Relaxed structures from a DFT study of interstitial Li at the coherent twin boundary on (111) in BP (F-43m); a rotation twin

They can include metastable forms, forms that only their symmetry keeps from distorting, and reference structures, such as a clean host or a free molecule. Many lattices were held, and may come from another functional. Learned potentials proposed many of the starting structures, and made any amorphous part.

A periodic cell with the fault and a point defect at one site (168 B, 1 Li and 168 P atoms, charge +1), relaxed in r2SCAN:
337
Lattice="9.6139 -5.5506 0 0 11.1011 0 0 0 36.678" pbc="T T T"
P 4.808 -2.776 1.926
P 8.012 -2.775 1.927
P 0.001 0 1.926
P 3.205 0 1.927
P 6.41 0 1.926
P 1.602 2.776 1.927
P 4.808 2.776 1.926
P 8.013 2.776 1.927
P 0 5.551 1.926
P 3.205 5.551 1.926
P 6.411 5.551 1.927
P 1.603 8.325 1.927
B 6.41 -3.7 2.582
B 1.603 -0.925 2.58
B 4.808 -0.926 2.58
B 8.012 -0.924 2.581
B 0 1.851 2.58
B 3.205 1.851 2.58
B 6.411 1.851 2.58
B 1.603 4.626 2.58
B 4.808 4.626 2.58
B 8.013 4.626 2.581
B 0.001 7.401 2.582
B 3.206 7.4 2.581
P 6.41 -3.7 4.543
P 9.61 -3.699 4.54
P 4.808 -0.929 4.54
P 8.01 -0.923 4.541
P 3.205 1.851 4.541
P 6.414 1.852 4.54
P 1.599 4.629 4.54
P 4.811 4.629 4.54
P 8.015 4.627 4.541
P 0 7.401 4.543
P 3.205 7.398 4.541
P 1.602 10.172 4.54
B 8.011 -4.625 5.2
B 6.41 -1.851 5.2
B 9.612 -1.848 5.195
B 1.602 0.925 5.187
B 4.809 0.925 5.187
B 8.013 0.926 5.2
B 3.205 3.703 5.187
B 6.413 3.702 5.195
B 1.602 6.477 5.2
B 4.808 6.477 5.2
B 3.205 9.248 5.195
B 0 9.25 5.2
P 1.572 0.908 7.141
P 4.837 0.909 7.141
P 3.205 3.736 7.141
P 8.008 -4.623 7.161
P 6.409 -1.854 7.161
P 9.593 -1.838 7.154
P 8.015 0.927 7.161
P 6.43 3.713 7.154
P 1.599 6.478 7.161
P 4.81 6.478 7.161
P 0 9.247 7.161
P 3.205 9.228 7.153
B 4.81 -2.777 7.824
B 8.007 -2.776 7.824
B 3.205 -0.045 7.806
B 6.423 -0.007 7.825
B 1.563 2.799 7.806
B 4.847 2.799 7.807
B 8.016 2.774 7.824
B 9.601 5.543 7.826
B -0.001 5.555 7.824
B 3.205 5.567 7.826
B 6.41 5.555 7.824
B 1.599 8.324 7.824
Li 3.204 1.85 8.638
P 8.001 -2.774 9.81
P 3.205 -0.061 9.844
P 6.414 -0.002 9.81
P 9.608 0.009 9.81
P 1.55 2.807 9.843
P 4.86 2.807 9.844
P 8.022 2.776 9.81
P 9.61 5.548 9.81
P 3.205 5.556 9.81
P 6.415 5.56 9.81
P 1.598 8.317 9.81
P 4.812 8.317 9.81
B 8.014 -4.621 10.475
B 6.404 -1.85 10.475
B 9.577 -1.829 10.488
B 1.595 0.922 10.474
B 4.814 0.921 10.474
B 8.009 0.93 10.475
B 3.205 3.709 10.474
B 6.446 3.722 10.488
B 1.599 6.472 10.475
B 4.81 6.472 10.475
B 3.205 9.209 10.488
B 0.005 9.251 10.475
P 8.012 -4.624 12.435
P 6.408 -1.851 12.435
P 9.607 -1.846 12.445
P 1.602 0.925 12.437
P 4.807 0.925 12.437
P 8.012 0.926 12.435
P 3.205 3.701 12.437
P 6.416 3.705 12.445
P 1.601 6.475 12.435
P 4.808 6.475 12.435
P 3.205 9.243 12.445
P 0.001 9.251 12.435
B 6.409 -3.7 13.087
B 9.612 -3.699 13.087
B 4.807 -0.927 13.087
B 8.006 -0.922 13.091
B 3.205 1.85 13.086
B 6.411 1.851 13.087
B 1.6 4.627 13.087
B 4.809 4.627 13.087
B 8.017 4.629 13.091
B 0 7.401 13.088
B 3.204 7.395 13.092
B 1.602 10.174 13.087
P 6.409 -3.7 15.05
P 1.602 -0.925 15.051
P 4.807 -0.925 15.051
P 8.01 -0.924 15.053
P 0 1.85 15.051
P 3.205 1.85 15.05
P 6.409 1.85 15.051
P 1.602 4.625 15.051
P 4.807 4.625 15.051
P 8.013 4.626 15.053
P 0 7.401 15.05
P 3.205 7.399 15.053
B 4.807 -2.776 15.702
B 8.011 -2.775 15.702
B 0.001 0 15.703
B 3.204 0 15.702
B 6.408 0 15.703
B 1.602 2.775 15.702
B 4.807 2.775 15.702
B 8.012 2.775 15.702
B 3.204 5.549 15.703
B -0.001 5.551 15.702
B 6.41 5.551 15.702
B 1.602 8.325 15.702
P 4.807 -2.775 17.665
P 8.011 -2.775 17.665
P 0.001 0 17.666
P 3.205 0 17.665
P 6.409 0 17.666
P 1.602 2.775 17.665
P 4.807 2.775 17.665
P 8.012 2.775 17.665
P 3.205 5.55 17.666
P 0 5.55 17.665
P 6.409 5.551 17.665
P 1.602 8.326 17.665
B 8.011 -4.626 18.317
B 3.204 -1.85 18.316
B 6.409 -1.85 18.317
B 1.602 0.925 18.317
B 4.807 0.925 18.317
B 8.011 0.925 18.317
B 0 3.7 18.316
B 3.204 3.7 18.317
B 6.409 3.7 18.316
B 1.602 6.475 18.317
B 4.807 6.475 18.317
B 0 9.251 18.317
P 8.012 -4.626 20.279
P 3.205 -1.85 20.279
P 6.409 -1.85 20.279
P 1.602 0.925 20.28
P 4.807 0.925 20.28
P 8.012 0.925 20.279
P 0 3.7 20.279
P 3.205 3.7 20.28
P 6.409 3.7 20.279
P 1.602 6.476 20.279
P 4.807 6.476 20.279
P 0 9.251 20.279
B 6.409 -3.701 20.931
B 1.602 -0.925 20.931
B 4.807 -0.925 20.931
B 8.011 -0.925 20.931
B 0 1.85 20.931
B 3.205 1.85 20.932
B 6.409 1.85 20.931
B 1.602 4.625 20.931
B 4.807 4.625 20.931
B 8.011 4.625 20.931
B 0 7.401 20.931
B 3.204 7.401 20.931
P 6.409 -3.7 22.893
P 1.602 -0.925 22.893
P 4.807 -0.925 22.893
P 8.012 -0.925 22.893
P 0 1.85 22.893
P 3.205 1.85 22.894
P 6.409 1.85 22.893
P 1.602 4.625 22.893
P 4.807 4.625 22.893
P 8.011 4.625 22.893
P 0 7.401 22.893
P 3.205 7.401 22.893
B 4.807 -2.775 23.545
B 8.011 -2.775 23.546
B 0 0 23.545
B 3.205 0 23.546
B 6.409 0 23.545
B 1.602 2.775 23.546
B 4.807 2.775 23.546
B 8.012 2.775 23.546
B 0 5.55 23.545
B 3.205 5.55 23.545
B 6.409 5.55 23.546
B 1.602 8.326 23.545
P 4.807 -2.775 25.506
P 8.011 -2.775 25.506
P 0 0 25.506
P 3.205 0 25.506
P 6.409 0 25.506
P 1.602 2.775 25.506
P 4.807 2.775 25.506
P 8.011 2.775 25.506
P 0 5.551 25.506
P 3.205 5.551 25.506
P 6.409 5.551 25.506
P 1.602 8.326 25.506
B 8.012 -4.626 26.16
B 3.205 -1.85 26.16
B 6.409 -1.85 26.16
B 1.602 0.925 26.16
B 4.807 0.925 26.16
B 8.011 0.925 26.16
B 0 3.7 26.16
B 3.205 3.7 26.16
B 6.409 3.7 26.16
B 1.602 6.476 26.16
B 4.807 6.476 26.16
B 0 9.251 26.16
P 8.011 -4.626 28.145
P 3.204 -1.85 28.145
P 6.409 -1.85 28.145
P 1.602 0.925 28.145
P 4.807 0.925 28.145
P 8.011 0.925 28.145
P 0 3.7 28.145
P 3.205 3.7 28.145
P 6.409 3.7 28.145
P 1.602 6.476 28.145
P 4.807 6.476 28.145
P 0 9.251 28.145
B 4.807 -2.775 28.803
B 8.011 -2.775 28.803
B 0 0 28.803
B 3.205 0 28.803
B 6.409 0 28.803
B 1.602 2.775 28.803
B 4.807 2.775 28.803
B 8.012 2.775 28.803
B 0 5.551 28.803
B 3.205 5.551 28.803
B 6.409 5.551 28.803
B 1.602 8.326 28.803
P 4.807 -2.775 30.761
P 8.012 -2.775 30.762
P 0 0 30.761
P 3.205 0 30.762
P 6.409 0 30.762
P 1.602 2.775 30.761
P 4.807 2.775 30.761
P 8.012 2.775 30.761
P 0 5.551 30.761
P 3.205 5.55 30.761
P 6.409 5.551 30.762
P 1.602 8.326 30.761
B 6.409 -3.7 31.415
B 1.602 -0.925 31.414
B 4.807 -0.925 31.414
B 8.012 -0.925 31.414
B 0 1.85 31.414
B 3.205 1.85 31.414
B 6.409 1.85 31.414
B 1.602 4.626 31.414
B 4.807 4.626 31.414
B 8.012 4.625 31.414
B 0 7.401 31.414
B 3.205 7.401 31.414
P 6.41 -3.7 33.375
P 1.603 -0.925 33.375
P 4.807 -0.925 33.375
P 8.012 -0.925 33.375
P 0.001 1.85 33.375
P 3.205 1.85 33.375
P 6.41 1.85 33.375
P 1.603 4.625 33.375
P 4.807 4.625 33.375
P 8.012 4.625 33.375
P 0.001 7.401 33.375
P 3.205 7.401 33.375
B 8.012 -4.625 34.029
B 3.205 -1.85 34.029
B 6.41 -1.85 34.029
B 1.603 0.925 34.029
B 4.808 0.925 34.029
B 8.012 0.925 34.029
B 0.001 3.7 34.029
B 3.205 3.7 34.029
B 6.41 3.7 34.029
B 1.603 6.476 34.029
B 4.808 6.476 34.029
B 0.001 9.251 34.029
P 8.013 -4.625 35.99
P 3.206 -1.85 35.99
P 6.41 -1.85 35.99
P 1.603 0.925 35.99
P 4.808 0.925 35.99
P 8.012 0.925 35.99
P 0.001 3.701 35.99
P 3.205 3.7 35.99
P 6.41 3.701 35.99
P 1.603 6.476 35.99
P 4.808 6.476 35.99
P 0.001 9.251 35.99
B 4.808 -2.775 36.644
B 8.012 -2.775 36.644
B 0.001 0 36.644
B 3.206 0 36.644
B 6.41 0 36.644
B 1.603 2.775 36.644
B 4.808 2.775 36.644
B 8.013 2.776 36.644
B 0.001 5.551 36.644
B 3.206 5.551 36.643
B 6.41 5.551 36.644
B 1.603 8.326 36.644

A periodic cell with the fault and a point defect at one site (168 B, 1 Li and 168 P atoms, charge +1), relaxed in r2SCAN:
337
Lattice="9.6139 -5.5506 0 0 11.1011 0 0 0 36.678" pbc="T T T"
P 9.611 -5.549 1.931
P 4.804 -2.774 1.931
P 8.009 -2.774 1.932
P 3.202 0.001 1.932
P 6.407 0.001 1.931
P 9.611 0.001 1.932
P 1.6 2.777 1.932
P 4.804 2.776 1.931
P 8.009 2.777 1.932
P 3.202 5.551 1.931
P 6.407 5.552 1.931
P 1.6 8.327 1.932
B 6.407 -3.699 2.585
B 9.611 -3.699 2.585
B 1.6 -0.924 2.585
B 4.804 -0.924 2.585
B 8.009 -0.924 2.585
B 3.202 1.852 2.585
B 6.407 1.851 2.585
B 9.611 1.851 2.585
B 1.6 4.627 2.585
B 4.805 4.627 2.585
B 8.009 4.627 2.585
B 3.202 7.402 2.585
P 6.407 -3.699 4.546
P 9.611 -3.699 4.545
P 1.6 -0.925 4.545
P 4.805 -0.925 4.546
P 8.009 -0.923 4.545
P 3.202 1.852 4.546
P 6.408 1.852 4.546
P 9.612 1.852 4.546
P 1.599 4.628 4.546
P 4.805 4.627 4.545
P 8.01 4.628 4.545
P 3.203 7.401 4.545
B 8.009 -4.624 5.2
B 6.407 -1.849 5.201
B 9.61 -1.848 5.198
B 1.599 0.926 5.199
B 4.806 0.926 5.198
B 8.01 0.927 5.2
B 3.202 3.703 5.198
B 6.409 3.703 5.198
B 9.612 3.702 5.2
B 1.6 6.477 5.2
B 4.805 6.477 5.201
B 3.203 9.251 5.198
P 8.008 -4.623 7.16
P 6.408 -1.851 7.16
P 9.607 -1.846 7.156
P 1.597 0.924 7.157
P 4.809 0.924 7.157
P 8.012 0.927 7.16
P 3.202 3.706 7.157
P 6.413 3.704 7.156
P 9.612 3.7 7.16
P 1.599 6.478 7.16
P 4.807 6.478 7.16
P 3.203 9.246 7.156
B 4.806 -2.775 7.82
B 8.009 -2.774 7.82
B 3.203 -0.003 7.801
B 6.412 -0.001 7.815
B 9.612 0.002 7.82
B 1.597 2.778 7.802
B 4.808 2.778 7.801
B 8.011 2.776 7.82
B 9.609 5.55 7.815
B 3.203 5.556 7.815
B 6.408 5.553 7.82
B 1.6 8.327 7.82
P 8.005 -2.776 9.806
P 3.203 -0.044 9.775
P 6.431 -0.013 9.799
P 9.612 0.005 9.806
P 1.563 2.798 9.776
P 4.844 2.799 9.775
P 8.015 2.774 9.806
P 9.589 5.538 9.799
P 3.203 5.578 9.799
P 6.409 5.556 9.806
P 1.597 8.323 9.806
P 4.809 8.323 9.806
B 8.005 -4.622 10.474
B 6.408 -1.855 10.474
B 9.596 -1.841 10.475
B 1.556 0.9 10.454
B 4.851 0.899 10.454
B 8.015 0.928 10.474
B 6.424 3.71 10.475
B 9.612 3.696 10.474
B 3.203 3.752 10.454
B 1.596 6.479 10.474
B 4.81 6.479 10.474
B 3.203 9.232 10.475
Li 3.204 1.85 11.117
P 6.414 -1.855 12.435
P 9.61 -1.849 12.435
P 8.018 0.924 12.435
P 6.411 3.702 12.435
P 9.609 3.696 12.435
P 1.599 6.483 12.435
P 4.808 6.482 12.435
P 8.003 6.474 12.435
P 3.204 9.247 12.435
P 1.563 0.903 12.463
P 4.844 0.903 12.464
P 3.204 3.745 12.464
B 6.408 -3.7 13.093
B 9.596 -3.695 13.098
B 4.809 -0.943 13.099
B 8.011 -0.925 13.093
B 3.203 1.85 13.139
B 6.425 1.856 13.098
B 9.613 1.851 13.093
B 1.588 4.637 13.098
B 4.819 4.637 13.098
B 8.012 4.626 13.093
B 3.204 7.399 13.093
B 1.599 10.159 13.099
P 6.408 -3.7 15.057
P 9.609 -3.699 15.061
P 4.807 -0.929 15.061
P 8.011 -0.925 15.056
P 3.204 1.851 15.081
P 6.413 1.851 15.061
P 9.613 1.85 15.056
P 1.599 4.63 15.061
P 4.809 4.629 15.061
P 8.011 4.626 15.056
P 3.204 7.401 15.056
P 1.6 10.172 15.061
B 8.008 -2.774 15.711
B 3.204 -0.005 15.713
B 6.409 0 15.71
B 9.61 0.002 15.711
B 1.596 2.779 15.712
B 4.811 2.779 15.713
B 8.013 2.777 15.711
B 3.204 5.552 15.71
B 6.411 5.552 15.711
B 9.612 5.55 15.71
B 1.601 8.323 15.711
B 4.806 8.323 15.712
P 9.613 -5.55 17.673
P 4.806 -2.776 17.674
P 8.01 -2.774 17.674
P 3.204 -0.001 17.676
P 6.409 0 17.673
P 9.612 0.001 17.674
P 1.6 2.777 17.675
P 4.808 2.776 17.676
P 8.012 2.776 17.674
P 3.204 5.551 17.673
P 6.409 5.552 17.674
P 1.602 8.325 17.674
B 8.011 -4.624 18.325
B 6.408 -1.85 18.325
B 9.612 -1.849 18.325
B 1.601 0.925 18.324
B 4.807 0.925 18.325
B 8.01 0.926 18.325
B 3.204 3.701 18.324
B 6.41 3.702 18.325
B 1.601 6.476 18.325
B 4.806 6.475 18.325
B 3.204 9.25 18.325
B 0 9.251 18.325
P 8.01 -4.625 20.287
P 3.203 -1.85 20.288
P 6.408 -1.85 20.288
P 9.612 -1.85 20.288
P 1.601 0.926 20.287
P 4.806 0.926 20.288
P 8.01 0.926 20.288
P 3.203 3.701 20.287
P 6.408 3.701 20.288
P 9.613 3.701 20.287
P 1.601 6.476 20.287
P 4.805 6.476 20.288
B 6.408 -3.7 20.939
B 9.612 -3.7 20.939
B 1.601 -0.925 20.939
B 4.805 -0.925 20.939
B 8.01 -0.925 20.939
B 3.203 1.851 20.938
B 6.408 1.851 20.939
B 9.612 1.851 20.939
B 1.601 4.626 20.939
B 4.805 4.626 20.939
B 8.01 4.626 20.939
B 3.203 7.401 20.939
P 6.407 -3.7 22.901
P 9.611 -3.7 22.901
P 1.6 -0.924 22.901
P 4.804 -0.925 22.901
P 8.009 -0.925 22.901
P 3.202 1.851 22.901
P 6.406 1.851 22.901
P 9.611 1.851 22.901
P 1.6 4.626 22.901
P 4.804 4.626 22.901
P 8.009 4.626 22.901
P 3.202 7.401 22.901
B 9.611 -5.55 23.553
B 4.804 -2.775 23.553
B 8.009 -2.775 23.553
B 3.202 0.001 23.553
B 6.407 0 23.553
B 9.611 0.001 23.553
B 1.6 2.776 23.553
B 4.804 2.776 23.553
B 8.009 2.776 23.553
B 3.202 5.551 23.553
B 6.407 5.551 23.553
B 1.6 8.326 23.553
P 9.612 -5.55 25.513
P 4.805 -2.775 25.513
P 8.009 -2.775 25.514
P 3.202 0.001 25.513
P 6.407 0.001 25.513
P 9.612 0.001 25.513
P 1.6 2.776 25.513
P 4.804 2.776 25.513
P 8.009 2.776 25.514
P 3.202 5.551 25.513
P 6.407 5.551 25.513
P 1.6 8.326 25.514
B 8.009 -4.625 26.167
B 3.202 -1.849 26.167
B 6.407 -1.85 26.167
B 9.611 -1.85 26.167
B 1.6 0.926 26.167
B 4.805 0.926 26.167
B 8.009 0.925 26.167
B 3.202 3.701 26.167
B 6.407 3.701 26.167
B 9.611 3.701 26.167
B 1.6 6.476 26.167
B 4.804 6.476 26.167
P 8.009 -4.624 28.152
P 3.202 -1.849 28.152
P 6.407 -1.849 28.152
P 9.612 -1.849 28.152
P 1.6 0.926 28.151
P 4.805 0.927 28.152
P 8.009 0.926 28.152
P 3.202 3.701 28.152
P 6.407 3.701 28.152
P 9.612 3.702 28.152
P 1.6 6.477 28.152
P 4.805 6.477 28.152
B 9.612 -5.549 28.809
B 4.805 -2.774 28.809
B 8.01 -2.774 28.809
B 3.203 0.001 28.809
B 6.407 0.001 28.809
B 9.612 0.001 28.81
B 1.6 2.776 28.809
B 4.805 2.777 28.809
B 8.009 2.776 28.809
B 3.203 5.552 28.809
B 6.407 5.552 28.809
B 1.6 8.327 28.809
P 9.611 -5.549 30.768
P 4.804 -2.774 30.768
P 8.009 -2.774 30.768
P 3.202 0.002 30.768
P 6.407 0.002 30.768
P 9.611 0.002 30.768
P 1.6 2.777 30.768
P 4.804 2.777 30.768
P 8.009 2.777 30.768
P 3.202 5.552 30.768
P 6.407 5.552 30.767
P 1.6 8.328 30.768
B 6.407 -3.699 31.42
B 9.611 -3.699 31.42
B 1.6 -0.923 31.42
B 4.804 -0.923 31.42
B 8.009 -0.923 31.42
B 3.202 1.852 31.42
B 6.407 1.852 31.42
B 9.611 1.852 31.42
B 1.6 4.627 31.42
B 4.804 4.627 31.42
B 8.009 4.627 31.42
B 3.202 7.403 31.42
P 6.406 -3.699 33.381
P 9.611 -3.699 33.381
P 1.6 -0.923 33.381
P 4.804 -0.923 33.381
P 8.009 -0.923 33.381
P 3.202 1.852 33.381
P 6.407 1.852 33.381
P 9.611 1.852 33.381
P 1.6 4.627 33.381
P 4.804 4.627 33.381
P 8.009 4.627 33.381
P 3.202 7.403 33.381
B 8.009 -4.624 34.034
B 3.202 -1.848 34.034
B 6.407 -1.848 34.034
B 9.611 -1.848 34.035
B 1.6 0.927 34.034
B 4.804 0.927 34.034
B 8.009 0.927 34.034
B 3.202 3.702 34.034
B 6.407 3.702 34.034
B 9.611 3.702 34.034
B 1.6 6.478 34.034
B 4.804 6.477 34.034
P 8.009 -4.624 35.995
P 3.202 -1.849 35.995
P 6.407 -1.849 35.995
P 9.611 -1.849 35.996
P 1.6 0.926 35.995
P 4.804 0.926 35.995
P 8.009 0.926 35.995
P 3.202 3.702 35.995
P 6.407 3.702 35.995
P 9.611 3.702 35.995
P 1.6 6.477 35.995
P 4.804 6.477 35.995
B 9.611 -5.549 36.648
B 4.804 -2.774 36.648
B 8.009 -2.774 36.649
B 3.202 0.001 36.649
B 6.407 0.001 36.649
B 9.611 0.001 36.649
B 1.6 2.777 36.649
B 4.804 2.777 36.649
B 8.009 2.777 36.649
B 3.202 5.552 36.649
B 6.407 5.552 36.649
B 1.6 8.327 36.649

A periodic cell with the fault and a point defect at one site (168 B, 1 Li and 168 P atoms, charge +1), relaxed in r2SCAN:
337
Lattice="9.6139 -5.5506 0 0 11.1011 0 0 0 36.678" pbc="T T T"
P 8.009 -2.775 1.931
P -0.001 0.001 1.929
P 3.201 -0.005 1.926
P 6.408 -0.005 1.926
P 9.609 0.002 1.929
P 1.594 2.777 1.926
P 4.804 2.775 1.928
P 8.014 2.777 1.926
P 3.198 5.554 1.926
P 6.41 5.554 1.926
P 1.6 8.326 1.931
P 4.804 8.324 1.929
B 6.407 -3.699 2.588
B 9.61 -3.701 2.588
B 4.804 -0.928 2.583
B 8.01 -0.926 2.588
B 3.198 1.849 2.57
B 6.41 1.848 2.571
B 9.613 1.85 2.588
B 1.597 4.627 2.582
B 4.804 4.629 2.571
B 8.011 4.627 2.583
B 3.202 7.402 2.588
B 1.599 10.175 2.588
P 4.804 -0.95 4.543
P 3.164 1.828 4.523
P 6.444 1.828 4.523
P 1.577 4.639 4.543
P 8.031 4.639 4.543
P 4.804 4.669 4.523
P 6.41 -3.697 4.551
P 9.606 -3.698 4.551
P 8.01 -0.929 4.551
P 0.002 7.403 4.551
P 3.198 7.404 4.551
P 1.598 10.171 4.551
B 8.009 -4.62 5.213
B 6.411 -1.852 5.213
B 9.607 -1.852 5.213
B 1.583 0.916 5.215
B 4.804 0.875 5.195
B 8.025 0.916 5.215
B 3.159 3.726 5.195
B 6.45 3.726 5.195
B 1.6 6.481 5.213
B 4.805 6.495 5.215
B 0.001 9.249 5.214
B 3.198 9.249 5.213
Li 4.805 2.775 5.869
P 8.013 -4.62 7.176
P 6.409 -1.856 7.176
P 9.604 -1.848 7.176
P 1.597 0.924 7.177
P 4.804 0.88 7.207
P 8.012 0.924 7.177
P 3.163 3.723 7.207
P 6.445 3.723 7.207
P 1.595 6.481 7.176
P 4.804 6.479 7.177
P 3.2 9.244 7.175
P 0.004 9.253 7.176
B 4.805 -2.774 7.835
B 8.009 -2.775 7.835
B 3.189 -0.012 7.842
B 6.42 -0.011 7.841
B 9.612 0 7.835
B 1.583 2.77 7.842
B 8.026 2.77 7.842
B 3.199 5.568 7.842
B 6.41 5.568 7.841
B 9.61 5.551 7.835
B 1.6 8.326 7.835
B 4.804 2.775 7.888
P 4.805 -2.774 9.821
P 8.009 -2.775 9.821
P 3.199 -0.003 9.827
P 6.411 -0.003 9.827
P 9.613 0 9.822
P 1.596 2.774 9.827
P 4.805 2.775 9.847
P 8.014 2.774 9.827
P 3.201 5.555 9.827
P 6.408 5.555 9.827
P 9.611 5.55 9.822
P 1.6 8.326 9.821
B 8.011 -4.624 10.481
B 6.407 -1.853 10.481
B 9.61 -1.85 10.481
B 1.598 0.924 10.482
B 4.805 0.919 10.483
B 8.012 0.924 10.482
B 3.197 3.703 10.483
B 6.412 3.703 10.483
B 1.598 6.477 10.481
B 4.805 6.478 10.482
B 3.202 9.249 10.481
B 0 9.252 10.481
P 8.01 -4.625 12.441
P 6.407 -1.851 12.441
P 9.611 -1.85 12.441
P 1.599 0.924 12.441
P 4.805 0.923 12.443
P 8.01 0.924 12.441
P 3.201 3.701 12.443
P 6.409 3.701 12.443
P 9.612 3.7 12.441
P 1.599 6.476 12.441
P 4.805 6.476 12.441
P 3.202 9.25 12.441
B 9.612 -3.701 13.092
B 4.805 -0.927 13.092
B 8.009 -0.926 13.092
B 3.202 1.849 13.092
B 6.408 1.849 13.091
B 9.612 1.85 13.092
B 1.599 4.626 13.092
B 4.805 4.626 13.091
B 8.011 4.626 13.092
B 3.202 7.4 13.092
B 6.408 7.4 13.092
B 1.601 10.175 13.092
P 9.612 -3.702 15.054
P 4.805 -0.926 15.054
P 8.01 -0.926 15.054
P 3.203 1.849 15.054
P 6.407 1.849 15.054
P 9.612 1.849 15.054
P 1.6 4.625 15.054
P 4.805 4.624 15.054
P 8.01 4.625 15.054
P 3.203 7.4 15.054
P 6.407 7.4 15.054
P 1.6 10.175 15.054
B 8.01 -2.776 15.706
B 3.202 -0.002 15.705
B 6.407 -0.001 15.705
B 9.612 -0.001 15.706
B 1.6 2.774 15.705
B 4.805 2.774 15.705
B 8.009 2.774 15.705
B 3.202 5.549 15.705
B 6.407 5.55 15.705
B 9.612 5.549 15.706
B 1.6 8.324 15.705
B 4.805 8.324 15.705
P 8.01 -2.777 17.668
P 3.203 -0.002 17.667
P 6.407 -0.002 17.667
P 9.612 -0.002 17.668
P 1.6 2.774 17.667
P 4.805 2.774 17.667
P 8.01 2.774 17.667
P 3.203 5.549 17.667
P 6.407 5.549 17.667
P 9.612 5.549 17.668
P 1.6 8.324 17.668
P 4.805 8.324 17.667
B 6.407 -1.852 18.319
B 9.612 -1.852 18.319
B 1.6 0.923 18.319
B 4.805 0.923 18.319
B 8.009 0.923 18.319
B 3.202 3.699 18.319
B 6.407 3.698 18.319
B 9.612 3.698 18.319
B 1.6 6.474 18.319
B 4.805 6.474 18.319
B 8.009 6.474 18.319
B 3.203 9.249 18.319
P 6.407 -1.852 20.281
P 9.612 -1.852 20.281
P 1.6 0.923 20.281
P 4.805 0.923 20.281
P 8.01 0.923 20.281
P 3.203 3.698 20.281
P 6.407 3.698 20.281
P 9.612 3.698 20.281
P 1.6 6.474 20.281
P 4.805 6.474 20.281
P 8.009 6.474 20.281
P 3.203 9.249 20.281
B 9.612 -3.703 20.933
B 4.805 -0.927 20.933
B 8.009 -0.927 20.933
B 3.203 1.848 20.933
B 6.407 1.848 20.933
B 9.612 1.848 20.933
B 1.6 4.623 20.933
B 4.805 4.623 20.933
B 8.009 4.623 20.933
B 3.202 7.399 20.933
B 6.407 7.398 20.933
B 1.6 10.174 20.933
P 9.612 -3.703 22.895
P 4.805 -0.928 22.895
P 8.009 -0.928 22.895
P 3.203 1.848 22.895
P 6.407 1.848 22.895
P 9.612 1.848 22.895
P 1.6 4.623 22.894
P 4.805 4.623 22.895
P 8.01 4.623 22.895
P 3.203 7.398 22.895
P 6.407 7.398 22.895
P 1.6 10.174 22.895
B 8.009 -2.778 23.547
B 3.202 -0.003 23.547
B 6.407 -0.003 23.547
B 9.612 -0.003 23.547
B 1.6 2.773 23.547
B 4.805 2.773 23.547
B 8.009 2.773 23.547
B 3.202 5.548 23.547
B 6.407 5.548 23.547
B 9.612 5.548 23.547
B 1.6 8.323 23.547
B 4.805 8.323 23.547
P 8.01 -2.778 25.508
P 3.203 -0.003 25.508
P 6.407 -0.003 25.507
P 9.612 -0.003 25.507
P 1.6 2.773 25.507
P 4.805 2.773 25.507
P 8.009 2.773 25.508
P 3.203 5.548 25.507
P 6.407 5.548 25.508
P 9.612 5.548 25.507
P 1.6 8.323 25.508
P 4.805 8.323 25.507
B 6.407 -1.853 26.162
B 9.612 -1.853 26.162
B 1.6 0.923 26.161
B 4.805 0.923 26.161
B 8.009 0.922 26.162
B 3.203 3.698 26.161
B 6.407 3.698 26.162
B 9.612 3.698 26.162
B 1.6 6.473 26.161
B 4.805 6.473 26.162
B 8.01 6.473 26.162
B 3.203 9.248 26.162
P 6.407 -1.853 28.146
P 9.612 -1.852 28.146
P 1.6 0.923 28.146
P 4.805 0.923 28.146
P 8.01 0.923 28.146
P 3.203 3.698 28.146
P 6.407 3.698 28.146
P 9.612 3.698 28.146
P 1.6 6.473 28.146
P 4.805 6.474 28.146
P 8.01 6.473 28.146
P 3.203 9.249 28.146
B 8.01 -2.777 28.805
B 3.203 -0.002 28.804
B 6.407 -0.002 28.804
B 9.612 -0.002 28.805
B 1.6 2.773 28.804
B 4.805 2.773 28.804
B 8.01 2.773 28.804
B 3.203 5.548 28.804
B 6.407 5.548 28.805
B 9.612 5.549 28.804
B 1.6 8.324 28.804
B 4.805 8.324 28.805
P 8.009 -2.777 30.763
P 3.203 -0.002 30.762
P 6.407 -0.002 30.762
P 9.612 -0.002 30.762
P 1.6 2.774 30.762
P 4.805 2.774 30.762
P 8.01 2.774 30.763
P 3.203 5.549 30.762
P 6.407 5.549 30.763
P 9.612 5.549 30.762
P 1.6 8.324 30.763
P 4.805 8.324 30.763
B 9.612 -3.702 31.416
B 4.805 -0.927 31.416
B 8.009 -0.927 31.416
B 3.203 1.849 31.416
B 6.407 1.849 31.416
B 9.612 1.849 31.416
B 1.6 4.624 31.416
B 4.805 4.624 31.416
B 8.01 4.624 31.416
B 3.203 7.399 31.416
B 6.407 7.399 31.416
B 1.601 10.175 31.416
P 9.612 -3.701 33.376
P 4.805 -0.926 33.377
P 8.009 -0.926 33.376
P 3.202 1.849 33.376
P 6.407 1.849 33.376
P 9.611 1.849 33.376
P 1.6 4.624 33.377
P 4.805 4.624 33.377
P 8.01 4.625 33.377
P 3.202 7.399 33.376
P 6.407 7.4 33.377
P 1.6 10.175 33.376
B 6.407 -1.851 34.031
B 9.611 -1.851 34.03
B 1.6 0.924 34.03
B 4.805 0.924 34.03
B 8.009 0.924 34.03
B 3.202 3.699 34.03
B 6.407 3.7 34.03
B 9.612 3.7 34.031
B 1.6 6.475 34.03
B 4.805 6.475 34.03
B 8.01 6.475 34.03
B 3.202 9.25 34.03
P 8.01 -4.625 35.991
P 6.407 -1.852 35.991
P 9.61 -1.85 35.991
P 1.599 0.924 35.991
P 4.804 0.924 35.991
P 8.009 0.925 35.991
P 3.201 3.7 35.991
P 6.407 3.7 35.991
P 9.612 3.7 35.991
P 1.599 6.476 35.991
P 4.804 6.475 35.991
P 3.202 9.249 35.991
B 8.009 -2.776 36.647
B 3.202 -0.002 36.644
B 6.407 -0.002 36.644
B 9.611 0 36.646
B 1.598 2.775 36.644
B 4.804 2.775 36.645
B 8.01 2.775 36.644
B 3.201 5.551 36.644
B 6.408 5.551 36.644
B 9.612 5.55 36.646
B 1.6 8.325 36.647
B 4.804 8.325 36.646
